Calculated properties

| crystal | system | method | remark | result |
|---|---|---|---|---|
| H3O⁺-assisted cleavage of the Ti–N bond in Ti(OH)3-NH2 (a model cluster for the oxidized titanium nitride surface) by HF in water | +3 explicit H2O, 1 M etchant in already associated form, alternative to the lowest route found, entering ligand binds the metal first | PBE0-D3(BJ)/SMD//B3LYP-D4 | this method missed its lab check; the metal has fewer neighbors than in many solids, so may react far more easily than its film; the metal may hold too few waters; ωB97M-V's barriers on metals are below measured ones | Gibbs energy barrier at 25 °C (largest rise from the reactants or any minimum reached first) 39.9 kJ/mol |
| HF attack on a GeH(SiH3)2-OH cluster representing SiGe with Ge–O bond rupture in aqueous medium | 1 M etchant, 3 more waters treated explicitly, associative channel | r2SCAN-D4/SMD//B3LYP-D4 | this method missed its lab check | Gibbs energy barrier at 25 °C (largest rise from the reactants or any minimum reached first) 51.6 kJ/mol; log10 of the Eyring rate per bond in s⁻¹ (25 °C, 1 mol/L of etchant) 3.8 |
| aqueous W-O scission with F⁻ as the etching species (WO2(OH)-OWO2OH cluster for WO3) | 1 additional explicit water molecule(s), 1 M etchant, pathway starting with coordination of the new group to the metal | r2SCAN-D4/SMD//B3LYP-D4 | this method missed its lab check; rough, as its top isn't a saddle; the metal has fewer neighbors than in many solids, so may react far more easily than its film; the metal may hold too few waters; with so few waters the barrier may be far off; ωB97M-V's barriers on metals are below measured ones; forms with a further bridge, which can be much lower, were left out | Gibbs energy barrier at 25 °C (largest rise from the reactants or any minimum reached first) 33.8 kJ/mol; log10 of the Eyring rate per bond in s⁻¹ (25 °C, 1 mol/L of etchant) 6.9 |
| aqueous-phase scission of the molybdenum–oxygen bond in MoO2(OH)-OMoO2OH (a molecular model for MoO3) by the H2PO4⁻ ion | 3 additional explicit water molecules, 1 M etchant, alternative to the lowest pathway found, incoming group binds to the metal first | ωB97M-V/SMD//B3LYP-D4 | this method missed its lab check; the vibrations don't confirm a saddle; the metal has fewer neighbors than in many solids, so may react far more easily than its film; the metal may hold too few waters; ωB97M-V's barriers on metals are below measured ones; forms with a further bridge, which can be much lower, were left out | Gibbs energy barrier at 25 °C (largest rise from the reactants or any minimum reached first) 34.9 kJ/mol |
| oxidative attack of H2O2 on the Si–Si bond of SiH(SiH3)2–SiH3 (a cluster representing silicon) in water | 4 additional explicit water molecules, 1 M etchant, stepwise oxidation | ωB97M-V/C-PCM//B3LYP-D4 | this method missed its lab check | Gibbs energy barrier at 25 °C (largest rise from the reactants or any minimum reached first) 144.7 kJ/mol; log10 of the Eyring rate per bond in s⁻¹ (25 °C, 1 mol/L of etchant) -12.6 |
| HF(aq) with H3O⁺(aq) cleaving the Si-Si bond of Si(OH)F-Si on an edge of a ten-atom silicon cluster capped with H modelling a (100) surface | extra explicit H2O: 3, etchant: 1 mol/L, preassociated, mechanism: associative, path: alternative to lowest found | r2SCAN-D4/SMD//B3LYP-D4 | this method missed its lab check | Gibbs energy barrier at 25 °C (largest rise from the reactants or any minimum reached first) 92.2 kJ/mol |
| oxidation of the Ge–Si bond in the SiGe cluster model Ge(SiH3)2(OH)-SiH3 by H2O2 in aqueous solution | 3 addl. explicit H2O, 1 M etchant, alt. path (not lowest found), stepwise oxidation | LC-ωPBE-D3(BJ)/SMD//B3LYP-D4 | this method missed its lab check; rough, as a constrained structure stands in for a saddle; ωB97M-V's barriers for Ge and SiGe are far above those from measured etch rates | Gibbs energy barrier at 25 °C (largest rise from the reactants or any minimum reached first) 119.3 kJ/mol |
| Si–Si oxidation by ClO⁻(aq) in silicon modeled as the SiHF2-SiH3 cluster | 3 addl. explicit H2O, 1 M etchant, alt. path (not lowest found), stepwise oxidation | PBE0-D3(BJ)/SMD//B3LYP-D4 | this method missed its lab check; rough, as a constrained structure stands in for a saddle; only the oxidant's O transfer was searched, and its Cl transfer may be much faster | Gibbs energy barrier at 25 °C (largest rise from the reactants or any minimum reached first) 49.1 kJ/mol |
| water-induced Si–O bond scission in aqueous Si(OH)F2-OSiH3 (a molecular model of SiO2) | 1 M etchant, no further explicit water, associative pathway, an alternative to the lowest one found | LC-ωPBE-D3(BJ)/SMD//B3LYP-D4 | this method missed its lab check; the vibrations don't confirm a saddle | Gibbs energy barrier at 25 °C (largest rise from the reactants or any minimum reached first) 119.2 kJ/mol |
| Si-N bond cleavage in Si(OH)3-N(SiH3)2 (silicon nitride cluster model) by H2O2 in water, O-O bond of H2O2 retained | 1 M etchant, 3 more waters treated explicitly, associative channel | r2SCAN-D4/SMD//B3LYP-D4 | this method missed its lab check; ωB97M-V's Si-N barriers are far below those from measured etch rates | Gibbs energy barrier at 25 °C (largest rise from the reactants or any minimum reached first) 84.8 kJ/mol; log10 of the Eyring rate per bond in s⁻¹ (25 °C, 1 mol/L of etchant) -2.1 |
| the aqueous cleavage of the Ge-O bond of GeF3-OSi(OH)3 (a cluster model of a silicate of Ge) by HF with H3O⁺ | 3 further explicit waters, etchant at 1 mol/L, its parts already together, associative path | ωB97M-V/C-PCM//B3LYP-D4 | this method missed its lab check | Gibbs energy barrier at 25 °C (largest rise from the reactants or any minimum reached first) 42.8 kJ/mol; log10 of the Eyring rate per bond in s⁻¹ (25 °C, 1 mol/L of preassociated etchant) 5.3 |
| H3PO4 attack on a Ga(NH2)2(NH3)-NHGa(NH2)2(NH3) cluster representing GaN with Ga–N bond rupture in aqueous medium | plus 3 explicit H2O, etchant conc. 1 M, route beginning with attachment of the incoming group to the metal | ωB97M-V/SMD//B3LYP-D4 | this method missed its lab check; the metal has fewer neighbors than in many solids, so may react far more easily than its film; the metal may hold too few waters; ωB97M-V's barriers on metals are below measured ones; forms with a further bridge, which can be much lower, were left out | Gibbs energy barrier at 25 °C (largest rise from the reactants or any minimum reached first) 42.0 kJ/mol; log10 of the Eyring rate per bond in s⁻¹ (25 °C, 1 mol/L of etchant) 5.4 |
| aqueous-phase scission of the zirconium–oxygen bond in Zr(OH)3-OZr(OH)3 (a molecular model for ZrO2) by the HF2⁻ ion | plus 2 explicit H2O, etchant conc. 1 M, route beginning with attachment of the incoming group to the metal | PBE0-D3(BJ)/SMD//B3LYP-D4 | this method missed its lab check; the metal has fewer neighbors than in many solids, so may react far more easily than its film; the metal may hold too few waters; ωB97M-V's barriers on metals are below measured ones; forms with a further bridge, which can be much lower, were left out | Gibbs energy barrier at 25 °C (largest rise from the reactants or any minimum reached first) 52.2 kJ/mol; log10 of the Eyring rate per bond in s⁻¹ (25 °C, 1 mol/L of etchant) 3.6 |
| the aqueous cleavage of the Si-C bond of Si(OSiH3)2(OH)-CH3 (a cluster model of a low-k organosilicate) by HF with H3O⁺ | 3 further explicit waters, etchant at 1 mol/L, its parts already together, an alternative to the lowest path found, associative path | PBE0-D3(BJ)/SMD//B3LYP-D4 | this method missed its lab check | Gibbs energy barrier at 25 °C (largest rise from the reactants or any minimum reached first) 170.2 kJ/mol |
| Si–Br bond rupture by F⁻(aq) in the post-halogen-etch silicon model cluster Si(SiH3)3–Br | 1 M etchant, 4 more waters treated explicitly, associative channel | ωB97M-V/SMD//B3LYP-D4 | this method missed its lab check; rough, as its top isn't a saddle | Gibbs energy barrier at 25 °C (largest rise from the reactants or any minimum reached first) 22.2 kJ/mol; log10 of the Eyring rate per bond in s⁻¹ (25 °C, 1 mol/L of etchant) 8.9; log10 of the second-order Eyring rate constant per bond in L mol⁻¹ s⁻¹ (25 °C, dilute limit) 8.9 |
| oxidation of SiH(OH)2-SiH3 (a cluster analogue of silicon) at its Si-Si linkage by H2O2 plus NH3 in aqueous media | 3 extra waters included explicitly, relative to the preassociated etchant at 1 M, multistep oxidation path | r2SCAN-D4/SMD//B3LYP-D4 | this method missed its lab check | Gibbs energy barrier at 25 °C (largest rise from the reactants or any minimum reached first) 34.6 kJ/mol; log10 of the Eyring rate per bond in s⁻¹ (25 °C, 1 mol/L of preassociated etchant) 6.7 |
| the aqueous cleavage of the Si-O bond of Si(C(CH3)3)(CH3)2-OSiH3 (a cluster model of a silylated oxide or low-k film) by H3PO4 | 3 further explicit waters, etchant at 1 mol/L, direct path with no adduct | LC-ωPBE-D3(BJ)/SMD//B3LYP-D4 | this method missed its lab check | Gibbs energy barrier at 25 °C (largest rise from the reactants or any minimum reached first) 131.5 kJ/mol; log10 of the Eyring rate per bond in s⁻¹ (25 °C, 1 mol/L of etchant) -10.2 |
| oxidation of the Si-H bond of Si(OSiH3)2(SiH3)-H by H2O2 in aqueous HCl-containing solution, Si(OSiH3)2(SiH3)-H modelling native SiOx on Si | extra explicit H2O: 3, etchant: 1 M and preassociated, oxidation: single-step | r2SCAN-D4/SMD//B3LYP-D4 | this method missed its lab check; another saddle is lower in this method | Gibbs energy barrier at 25 °C (largest rise from the reactants or any minimum reached first) 85.1 kJ/mol; log10 of the Eyring rate per bond in s⁻¹ (25 °C, 1 mol/L of preassociated etchant) -2.1 |
| the aqueous cleavage of the Ge-O bond of Ge(OH)3-OGe(OH)3 (a cluster model of GeO2) by F⁻ | 6 further explicit waters, etchant at 1 mol/L, associative path | ωB97M-V/SMD//B3LYP-D4 | this method missed its lab check | Gibbs energy barrier at 25 °C (largest rise from the reactants or any minimum reached first) 57.4 kJ/mol; log10 of the Eyring rate per bond in s⁻¹ (25 °C, 1 mol/L of etchant) 2.7; log10 of the second-order Eyring rate constant per bond in L mol⁻¹ s⁻¹ (25 °C, dilute limit) 6.5 |
| OH⁻-induced Si–H bond rupture in SiH(SiH3)(OH)-H (a molecular model of silicon) in aqueous media | 1 M etchant, 3 more waters treated explicitly, associative channel | DLPNO-CCSD(T)/CBS//B3LYP-D4 plus ωB97M-V/SMD solvation | this method missed its lab check | Gibbs energy barrier at 25 °C (largest rise from the reactants or any minimum reached first) 60.6 kJ/mol; log10 of the Eyring rate per bond in s⁻¹ (25 °C, 1 mol/L of etchant) 2.2 |
| the aqueous cleavage of the Si-Si bond of SiH2(SiH3)-SiH3 (a cluster model of silicon) by HF2⁻ | 2 further explicit waters, etchant at 1 mol/L, an alternative to the lowest path found, associative path | r2SCAN-D4/SMD//B3LYP-D4 | this method missed its lab check | Gibbs energy barrier at 25 °C (largest rise from the reactants or any minimum reached first) 100.7 kJ/mol |
| HF attack on a Ga(OH)2(H2O)-AsH2 cluster representing GaAs with Ga–As bond rupture in aqueous medium | no explicit water beyond the model, etchant concentration 1 mol·L⁻¹, initial binding of the new group at the metal | LC-ωPBE-D3(BJ)/SMD//B3LYP-D4 | this method missed its lab check; the metal has fewer neighbors than in many solids, so may react far more easily than its film; the metal may hold too few waters; ωB97M-V's barriers on metals are below measured ones | Gibbs energy barrier at 25 °C (largest rise from the reactants or any minimum reached first) 72.3 kJ/mol; log10 of the Eyring rate per bond in s⁻¹ (25 °C, 1 mol/L of etchant) 0.1 |
| oxidation of the Cd–Te bond in the CdTe cluster model Cd(OH)(H2O)2-TeH by Br2 in aqueous solution | 3 addl. explicit H2O, 1 M etchant, alt. path (not lowest found), stepwise oxidation | ωB97M-V/SMD//B3LYP-D4 | this method missed its lab check; rough, as a constrained structure stands in for a saddle; the vibrations don't confirm a saddle; the metal has fewer neighbors than in many solids, so may react far more easily than its film; the metal may hold too few waters; ωB97M-V's barriers on metals are below measured ones | Gibbs energy barrier at 25 °C (largest rise from the reactants or any minimum reached first) 13.7 kJ/mol |
| the aqueous cleavage of the Zr-O bond of Zr(OH)3-OZr(OH)3 (a cluster model of ZrO2) by HF | 2 further explicit waters, etchant at 1 mol/L, an alternative to the lowest path found, a path on which the metal first binds the new group | ωB97M-V/C-PCM//B3LYP-D4 | this method missed its lab check; the metal has fewer neighbors than in many solids, so may react far more easily than its film; the metal may hold too few waters; ωB97M-V's barriers on metals are below measured ones; forms with a further bridge, which can be much lower, were left out | Gibbs energy barrier at 25 °C (largest rise from the reactants or any minimum reached first) 73.6 kJ/mol |
| aqueous-phase oxidation of the germanium–silicon bond in GeH(SiH3)2-SiH3 (a model cluster for SiGe) using H2O2 as the oxidant along with HF | 3 extra waters included explicitly, relative to the preassociated etchant at 1 M, multistep oxidation path | r2SCAN-D4/SMD//B3LYP-D4 | this method missed its lab check; ωB97M-V's barriers for Ge and SiGe are far above those from measured etch rates | Gibbs energy barrier at 25 °C (largest rise from the reactants or any minimum reached first) 100.3 kJ/mol; log10 of the Eyring rate per bond in s⁻¹ (25 °C, 1 mol/L of preassociated etchant) -4.8 |
| Si–Si oxidation by HO2⁻(aq) in silicon modeled as the Si(OH)3-SiH(SiH3)2 cluster | 3 additional explicit water molecules, 1 M etchant, stepwise oxidation | ωB97M-V/SMD//B3LYP-D4 | this method missed its lab check | Gibbs energy barrier at 25 °C (largest rise from the reactants or any minimum reached first) 35.3 kJ/mol; log10 of the Eyring rate per bond in s⁻¹ (25 °C, 1 mol/L of etchant) 6.6; log10 of the second-order Eyring rate constant per bond in L mol⁻¹ s⁻¹ (25 °C, dilute limit) 9.9 |
| HF attack on an InF2(H2O)-NHIn(OH)2(H2O) cluster representing InN with In–N bond rupture in aqueous medium | plus 3 explicit H2O, etchant conc. 1 M, route beginning with attachment of the incoming group to the metal | r2SCAN-D4/SMD//B3LYP-D4 | this method missed its lab check; the metal has fewer neighbors than in many solids, so may react far more easily than its film; the metal may hold too few waters; ωB97M-V's barriers on metals are below measured ones; forms with a further bridge, which can be much lower, were left out | Gibbs energy barrier at 25 °C (largest rise from the reactants or any minimum reached first) 70.3 kJ/mol; log10 of the Eyring rate per bond in s⁻¹ (25 °C, 1 mol/L of etchant) 0.5 |
| wet-etch reaction in which liquid water breaks the Si-Si bond of silicon modeled as a Si(OH)3-SiH2F cluster | microsolvated by 3 additional waters, in pure water, associative channel | ωB97M-V/C-PCM//B3LYP-D4 | this method missed its lab check | Gibbs energy barrier at 25 °C (largest rise from the reactants or any minimum reached first) 104.0 kJ/mol; log10 of the Eyring rate per bond in s⁻¹ (25 °C, in pure water) -5.4 |
| aqueous cleavage of the Si-O bond of Si(CH=CH2)(CH3)2-OSiH3 (a cluster model of a silylated oxide or low-k film) by H3PO4 | explicit solvation by 3 extra waters, 1 molar etchant, direct channel, not via an adduct | r2SCAN-D4/SMD//B3LYP-D4 | this method missed its lab check | Gibbs energy barrier at 25 °C (largest rise from the reactants or any minimum reached first) 95.6 kJ/mol; log10 of the Eyring rate per bond in s⁻¹ (25 °C, 1 mol/L of etchant) -3.9 |
| the aqueous cleavage of the Si-H bond of SiH3-H by F⁻ with NH4⁺ | 3 further explicit waters, etchant at 1 mol/L, its parts already together, associative path | LC-ωPBE-D3(BJ)/SMD//B3LYP-D4 | this method missed its lab check | Gibbs energy barrier at 25 °C (largest rise from the reactants or any minimum reached first) 92.1 kJ/mol; log10 of the Eyring rate per bond in s⁻¹ (25 °C, 1 mol/L of preassociated etchant) -3.3 |
| acidic Si–Ge hydrolysis (cluster: Si(GeH3)2(OH)-GeH3, model for: SiGe, etchant: aq. H3O⁺) | explicit solvation by 3 extra waters, 1 molar etchant, direct channel, not via an adduct | PBE0-D3(BJ)/SMD//B3LYP-D4 | this method missed its lab check; probably too high, as the hydronium must stay beside the bond; ωB97M-V's barriers for Ge and SiGe are far above those from measured etch rates | Gibbs energy barrier at 25 °C (largest rise from the reactants or any minimum reached first) 140.3 kJ/mol; log10 of the Eyring rate per bond in s⁻¹ (25 °C, 1 mol/L of etchant) -11.8 |
| aqueous H2O attack, assisted by H3PO4, on the Si-O bond of the Si(OH)3-OSi(CH3)3 cluster (silylated oxide or low-k film model) | 3 additional explicit water molecules, 1 M etchant, associative pathway, not the lowest path found | LC-ωPBE-D3(BJ)/SMD//B3LYP-D4 | this method missed its lab check; a structure keeps a stray imaginary mode; the vibrations don't confirm a saddle | Gibbs energy barrier at 25 °C (largest rise from the reactants or any minimum reached first) 83.6 kJ/mol |